Q: What does r2SCAN+rVV10 give for H2O adsorbed on a full inhibitor layer of methanethiol (bound by MeSH → CH3S* + ½ H2; 6.3 per nm²) on Ru(0001) (clean surface) (1.57 nm² supercell)?
A: The closest approach of the molecule's H to any surface S atom is 2.36 Å and the total Bader charge of the adsorbed molecule is -0.06 e.